Simulation summary

a-Ga-Zn-O (cation ratio Ga:Zn = 1:5), Zn atom (neighbours O at 2.01, 2.07 and 2.11 Å; H at 1.70 Å; nearest metal Zn at 2.61 Å; 1.7 Å from the defect) at an O vacancy holding one H (charge 0; as H on metal; the missing O was bonded to 4 Zn; nearest metals Zn at 1.7 Å, Zn at 2.1 Å, Zn at 2.2 Å, Zn at 2.7 Å and Ga at 3.2 Å) | HSE06 on r2SCAN geometries (remark: not checked against measurements; a learned potential made the glass; it may ionize in a larger cell; the isotropic part lacks core polarization; this form is never the stable one in HSE06) | a_iso(⁶⁷Zn) 122 MHz | smallest-magnitude principal component of the zinc-67 hyperfine interaction 115 MHz | principal ⁶⁷Zn hyperfine coupling constant of intermediate magnitude 117 MHz | ⁶⁷Zn HFC tensor principal value of greatest magnitude 134 MHz
interstitial Li in amorphous Ta3N5, charge state +1, averaged over cells | r2SCAN (remark: a learned potential made the glass) | Bader charge of lithium (Li) at the beginning of the diffusion hop 0.90 e | net spin moment at the start of migration 0 Bohr magnetons | d_NN(Li) in the initial state of migration 2.07 angstrom | strain energy of the glass in the initial state of migration 0.36 eV
hcp Co [P63/mmc], Re on Co's site | PBEsol | site-projected magnetic moment at the solute, μ_solute -0.4 Bohr magnetons | defect-induced change in total magnetic moment -6.0 Bohr magnetons
zinc-blende InAs, P_As center | DD-RSH-CAM (remark: this method missed its lab check) | sole stable charge state 0.00 e
gas-phase reaction CoCl → Co + Cl | a collision-limit estimate on PBE0-D3(BJ) (remark: not checked against measurements) | log10 of the upper-bound first-order rate constant (s⁻¹) in the high-pressure limit at 200 °C -23.7 | log10 of the upper-bound first-order rate constant (s⁻¹) in the high-pressure limit at 300 °C -17.0 | log10 of the upper-bound first-order rate constant (s⁻¹) in the high-pressure limit at 400 °C -12.2
amorphous Al2O3 with 7.2 OH per nm², reaction C3H9Si* + H2 → C3H10Si + H* at a full inhibitor layer of chlorotrimethylsilane (bound by SiMe3Cl + H* → SiC3H9* + HCl; 2.7 per nm²), 1.11 nm² cell, gas at 10 Pa | transition-state theory on r2SCAN+rVV10 (remark: this method missed its lab check on layers' densities and losses; one patch of a glass that a learned potential made; the slab has a lower form; with estimated vibrations) | log10 of the attempt frequency for reaction from the adsorbed state in s⁻¹ at 250 °C 11.4 | common logarithm of the forward reaction rate coefficient (per second, from the adsorbed state) at 250 °C -11.1
two-atom system of uncharged Al and In in free space, lowest-energy state found, zero impact parameter, as a function of c.m. collision energy | scalar-relativistic r2SCAN (remark: not checked against measurements) | closest-approach distance at 1000 eV 0.532 angstrom | closest-approach distance at 3000 eV 0.3599 angstrom
gaseous GaEt3, name: triethylgallium (TEGa) | ωB97M-V//ωB97X-D3(BJ) | C 2p contribution to the orbital from which the electron is removed in vertical ionisation 70 % | H 1s contribution to the orbital from which the electron is removed in vertical ionisation 13 % | Ga 4p contribution to the orbital from which the electron is removed in vertical ionisation 11 % | root-mean-square (RMS) radius of the orbital from which the electron is removed in vertical ionization 2.1 angstrom
hydroxylated m-HfO2(-111) with terminal and bridging OH coverages of 2.3 and 2.3 nm⁻², O atom (in C2H7HfO3; bonded to C and Hf, and to Hf of the surface; one of 2 alike) of the adsorbed product of the step O-Hf(OMe)3* + H2O → O-Hf(OH)(OMe)2* + MeOH (earlier: Hf(OMe)4 monomer binds at O-H and loses OMe as MeOH), adsorbate coverage of 0.76 per nm² | HSE06 ΔSCF on r2SCAN+rVV10 geometries (remark: its lab check passed, but had no case like this; the product may have lower forms) | O 1s binding energy (referenced to the vacuum level of the adsorbate-free surface, calibrated to one measured line) 536.94 eV | O 1s binding energy shift relative to the substrate peak 1.74 eV
c-Si, Mg_Si center, q = -1, S = 1/2, approximately C_3v symmetry | HSE06 | total spin population on the Mg atoms 0.11 electrons | total spin population on the Si atoms 0.89 electrons
AlN [P6_3mc], N PKA, wurtzite, PKA bonded to 4 Al, 192-atom supercell at 0 K, launched toward a bonded neighbor about 3° off that bond axis, 3° from the direction to a bonded neighbor, 71° from the c axis, impact parameter 0.1 Å with the Al atom 1.9 Å ahead, single trajectory at a PKA energy of 39.1 eV | r2SCAN molecular dynamics | recoil atom kinetic energy after 26.35 fs 6.38 eV | recoil atom kinetic energy after 40.26 fs 0.23 eV | recoil atom kinetic energy after 58.84 fs 2.42 eV | recoil atom kinetic energy after 87.05 fs 0.68 eV | recoil atom kinetic energy after 132.45 fs 0.13 eV | recoil atom kinetic energy after 194.77 fs 0.13 eV
stepwise complex formation [NiCl3(H2O)3]⁻ + Cl⁻ ⇌ [NiCl4(H2O)2]²⁻ + H2O in water | ωB97M-V/SMD//B3LYP-D4 with 12 explicit outer waters (remark: this method missed its lab check; the method's mean absolute error on like measurements is 1.8 log units; a species may have a lower form) | common logarithm of the equilibrium binding constant at 25 °C -2.3 | standard Gibbs energy of reaction (Δ_rG°) at 25 °C 13.3 kJ mol⁻¹
amorphous InGaZnO4 with a low mass density of 4.75 g cm⁻³, Zn atom (bonded to 4 O; to 5 O without the defect; 2.50 Å from the defect) at an O vacancy holding two H (charge 0; as two H on metals; the missing O was bonded to 2 In, 1 Ga and 1 Zn; nearest metals In at 2.0 Å, Ga at 2.3 Å, In at 2.5 Å, Zn at 2.5 Å and Zn at 3.4 Å) | HSE06 on r2SCAN geometries (remark: such values missed their lab check; a learned potential made the glass) | ⁶⁷Zn quadrupole coupling constant (C_Q) -46.6 MHz
Heusler Cu2HfAl [Fm-3m], r2SCAN structure | PBEsol | ρ₀ × λ, isotropic constant electron mean free path 11.7 ×10⁻¹⁶ Ω m²
gas-phase ligand exchange SiH3N(CH3)2 + AlH3 → SiH4 + AlH2(N(CH3)2) | PW6B95-D3(BJ)//ωB97X-D3(BJ) (remark: not checked against measurements) | molar reaction enthalpy Δ_rH at T = 298 K -56.5 kJ mol⁻¹
electron-impact ion-pair formation from gas-phase ReF5 giving ReF4⁺ and F⁻ | CCSD(T)//ωB97X-D3(BJ) (remark: not checked against measurements) | 0 K thermochemical limit for the reaction 10.54 eV
solution equilibrium Cl^- + [ZrCl(H2O)7]^3+ <=> [ZrCl2(H2O)6]^2+ + H2O with water as the solvent | LC-ωPBE-D3(BJ)/SMD//B3LYP-D4 with no outer waters (remark: the same calculation in ωB97M-V/SMD missed its lab check; the method's mean absolute error on like measurements is 8.8 log units) | common logarithm of the equilibrium binding constant at 25 °C 9.4
gas-phase ligand exchange Al(CH3CH(CH3)O)(CH3)2 + Si2H6 → AlH(CH3)2 + CH3CH(CH3)OSiH2SiH3 | CCSD(T)//ωB97X-D3(BJ) (remark: not checked against measurements) | molar reaction enthalpy Δ_rH at T = 298 K 64.1 kJ mol⁻¹
unimolecular gas-phase decomposition of Ge(GeH3)Cl3 to GeCl3 + GeH3 | r2SCAN-D4//ωB97X-D3(BJ) (remark: not checked against measurements) | bond dissociation energy at 0 K 2.70 eV
H-passivated Ge(001)-(2×1), reaction Si3H8(g) + H* → SiH3* + Si2H6(g) (exchange with a surface group; the molecule's Si atom gives one of its own H atoms to the leaving group, and takes the surface's) at a surface Ge atom, slab model with a 2.56 nm² lateral cell | r2SCAN+rVV10 (remark: not checked against measurements) | pre-reaction adsorption energy, negative when bound -0.45 eV | ΔE_rxn from the separated reactants to the separated products -0.36 eV | reaction energy ΔE, separated reactants → adsorbed products (before desorption) -0.62 eV | product desorption energy 0.26 eV
SiHMe3 adsorbed on dried amorphous SiO2, with strained, exposed Si and 1.4 free OH per nm², coverage 0.69 per nm², reacted: split into SiC3H9 (on O) and H (on Si), 1 Si-H bond opened | r2SCAN+rVV10 (remark: this method missed its lab check; one small patch, and a learned potential made the glass; the surface is metastable, as it has a lower form; other products may be lower) | adsorption energy of the reacted state relative to the gas-phase molecule (negative if exothermic) -3.16 eV
an adlayer of NH2 on Si-terminated hexagonal MoSi2(10-11), 1.07 nm² cell | optB88-vdW//rev-vdW-DF2 (remark: not checked against measurements; the surface itself rearranges; may be far too high, as forms that rebuild the surface were set aside) | integral formation energy per adsorbate at 16.9 nm⁻², NH3(g)/H2(g) references -0.19 eV
gas-phase reaction Ir(Me-amd)(chd) + NH3 → Ir(NH2)(chd) + HMe-amd, Me-amd: N,N'-dimethylacetamidinato, chd: 1,3-cyclohexadiene | transition-state theory on r2SCAN-D4//PBE0-D3(BJ) (remark: not checked against measurements; the saddle lies below the separated products; the reactants first form a complex; the barrier from the reactants' complex may be much higher) | log10 of the rate per molecule in s⁻¹ at a co-reactant partial pressure of 100 Pa and 200 °C 0.1 | log10 of the rate per molecule in s⁻¹ at a co-reactant partial pressure of 100 Pa and 300 °C 1.7 | log10 of the rate per molecule in s⁻¹ at a co-reactant partial pressure of 100 Pa and 400 °C 2.8
amorphous In-Ga-Zn oxide (In:Ga:Zn = 2:1:1), In atom (neighbours O at 2.06, 2.11, 2.12 and 2.24 Å; H at 1.81 Å; nearest metal Ga at 3.04 Å; 1.81 Å from the defect) at an O vacancy holding two H (charge +2; as one H on metal and a hydroxyl; the missing O was bonded to 3 In; nearest metals In at 1.9 Å, In at 2.1 Å, In at 2.3 Å, In at 3.1 Å and Ga at 3.3 Å) | LAK on r2SCAN geometries (remark: such values missed their lab check, which had only other elements; a learned potential made the glass) | C_Q(¹¹⁵In) 363 MHz | η (EFG) 0.45